Simulation summary

Compound  Symmetry  Theory  Remark  Result
monoclinic CaSn3S4  Pm  r2SCAN and r2SCAN+rVV10  signs depend on the cell's orientation  electronic EO coefficient r62^el -0.73 pm/V; electronic EO coefficient r11^el 2.75 pm/V; electronic EO coefficient r53^el -1.23 pm/V; electronic EO coefficient r21^el -0.63 pm/V; electronic EO coefficient r51^el 2.38 pm/V; electronic EO coefficient r33^el -9.14 pm/V
double perovskite LiLa2SbO6  -  DFT-HSE06  -  high-frequency dielectric constant 3.93; refr. index 1.98; linear birefringence 0.033; below-bandgap Fresnel reflectance 0.109; electronic polarisability 15.2 Å³ per formula unit